{"formula": "an As vacancy near the interface of pseudomorphic In0.5Al0.5As on In0.5Ga0.5As(001)", "case": "6.6 Å into the In0.5Ga0.5As from interface 1, at a site bonded to 2 Ga + 2 In", "xc": "HSE06", "remark": "one site in one model; one charge is only metastable; not converged with the cell's size; this method missed its lab check; includes rebonding", "vertical trap level above EV of In0.5Ga0.5As, charge state 0 → -1 [eV]": 1.08, "lattice relaxation energy following the vertical 0 → -1 transition [eV]": 0.40, "vertical trap level above EV of In0.5Ga0.5As, charge state -1 → 0 [eV]": 0.39, "lattice relaxation energy following the vertical -1 → 0 transition [eV]": 0.30, "offset ΔQ of the potential energy minima in the configuration coordinate diagram, 0/-1 [amu^½ Å]": 7.7}
{"formula": "Ga vacancy (V_Ga) near the heterojunction of pseudomorphic In0.5Ga0.5As with InP(001)", "case": "8.1 Å into the In0.5Ga0.5As from interface 1, at a site bonded to 4 As", "xc": "HSE06", "remark": "one site in one model; one charge is only metastable; the defect moves or rebonds away from this site; not converged with the cell's size; this method missed its lab check", "vertical trap level above EV of In0.5Ga0.5As, charge state +1 → 0 [eV]": 1.25, "lattice relaxation energy following the vertical +1 → 0 transition [eV]": 0.31, "vertical trap level above EV of In0.5Ga0.5As, charge state 0 → +1 [eV]": 0.56, "lattice relaxation energy following the vertical 0 → +1 transition [eV]": 0.37, "offset ΔQ of the potential energy minima in the configuration coordinate diagram, +1/0 [amu^½ Å]": 5.6}